Simulation summary

[rev-vdW-DF2] amorphous SiO2 with 4.1 OH per nm², band of the symmetric C-H stretch of CH3 bonded to O (2 modes per cell) at the reacting site after the step O-H* + SiPh(OMe)3 → O-SiPh(OMe)2* + MeOH, 1.5 nm² cell (remark: not checked against measurements; one small patch, and a learned potential made the glass; the product may have lower forms): infrared intensity (per cell, field normal to the surface) = 24 km/mol
[DFT-LDA] Gd-doped wurtzite GaN with Gd on 8.33% of cation sites, uniform switching path through layered-hexagonal, (0001) film, ε_biax = +1%, one quasirandom Ga44Gd4N48 cell: spontaneous polarization (half the charge switched along c) = 125.2 μC/cm²
[harmonic transition-state theory on RPBE//rev-vdW-DF2] surface reaction RuO3(OH)* + H* ⟶ RuO3* + H2O* on the Ru(10-15) slab (remark: the saddle is only one stage's, and another may be higher; DFT didn't follow the whole path): log10 of the forward rate constant in s⁻¹ (200 °C, per site at unit coverages) = 2.6, log10 of the forward rate constant in s⁻¹ (300 °C, per site at unit coverages) = 4.6, log10 of the forward rate constant in s⁻¹ (400 °C, per site at unit coverages) = 5.9, log10 of the backward rate constant in s⁻¹ (300 °C, per site at unit coverages) = 3.4
[RPBE-D3(0) on r2SCAN+rVV10 geometries] individual P atom on a suspended, defect-free single-layer h-BN membrane (remark: r2SCAN+rVV10 missed the one such barrier measured; bonds of the sheet break open; the guest pulls one of the sheet's atoms from its place; the atom probably desorbs more easily than it passes; assumes that the spin changes freely; partly strain, at r2SCAN+rVV10's lattice constant): barrier to pass through the sheet from where it lands = 5.75 eV
[ωB97X-D3(BJ)] gaseous Al(SiMe3)Cl2⁻, doublet, anion of: dichloro(trimethylsilyl)aluminium: Al-Si distance = 2.454 Å, Al-Cl distance (center to ligand) = 2.217 Å, Cl-Al-Cl angle = 107 degrees, Cl-Al-Si angle = 106 degrees
[scalar-relativistic r2SCAN] pair of neutral Mg and Pb atoms in vacuum, head-on impact, CM-frame energies, lowest electronic state obtained (remark: not checked against measurements): distance of closest approach (at 300 eV) = 0.812 Å, distance of closest approach (at 1000 eV) = 0.566 Å, distance of closest approach (at 3000 eV) = 0.3918 Å
[r2SCAN meta-GGA] RuAl (Pm-3m), free-standing 1.12 nm thick (111) film, 13 atomic layers, both faces Al-terminated, 300 K, current along [1-21] (remark: not checked against measurements): ballistic conductance per width = 10.5 G₀/nm, ballistic conductance per cross-sectional area = 0.729 ×10¹⁵ S/m², ratio to the bulk's ballistic conductance per area = 0.533, ratio to the bulk's conductivity (at the same constant relaxation time) = 0.243
[HSE06 (relaxed in HSE06)] V_O in a-In-Ga-Zn-O (In:Ga:Zn = 4:1:1), mean across sites, EF at CBM, reservoir ½O2 (remark: a learned potential made the glass; not checked against measurements): formation energy (charge +2) = 2.70 eV
[r2SCAN-D4/SMD//B3LYP-D4] aqueous cleavage of the Si-Si bond of SiH(OH)-SiH2 in the ring SiH(OH)(SiH2)4 (a cluster model of amorphous silicon) by OH⁻, direct mechanism with no adduct intermediate, 3 additional explicit waters, etchant concentration 1 mol/L (remark: this method missed its lab check): Gibbs energy of the reactant complex relative to the separated reactants (25 °C) = -19.6 kJ/mol, Gibbs energy of the first transition state relative to the separated reactants (Si-O forms, Si-Si breaks and H transfer, 25 °C) = 55.2 kJ/mol, Gibbs energy of the intermediate relative to the separated reactants (with the bond broken and a new group on the center, 25 °C) = -28.6 kJ/mol, Gibbs energy of the second transition state relative to the separated reactants (H transfer, 25 °C) = -28.4 kJ/mol, Gibbs energy of the product complex relative to the separated reactants (25 °C) = -106.8 kJ/mol
[scalar-relativistic r2SCAN] pair of neutral Ne and Ca atoms in vacuum, most stable electronic state found within the spin-unrestricted approach (remark: spin-contaminated, so the true ground state's may differ): net number of unpaired spins (0.5 Å apart) = 2
[dielectric-dependent r2SCAN hybrid on r2SCAN geometries] cubic Si (silicon) (Fd-3m), Ta on an interstitial site at the Shockley partial with a 90° angle between Burgers vector and dislocation line, Burgers vector 1/6⟨112⟩, line along ⟨110⟩, glide plane (111), core structure: glide set, with the double-period reconstruction, one defect per 15.4 Å of line (remark: the same calculation in r2SCAN missed its lab check): binding energy to the dislocation (positive if they attract, charge 0) = 0.80 eV
[rev-vdW-DF2] the reaction Ti(N(CH3)2)2(NH2)* → Ti(N(CH3)2)2(NH)* + H* on N/Ti-terminated TiN(100) (remark: this method puts whole depositions too far uphill): reaction energy (each species adsorbed separately) = 0.27 eV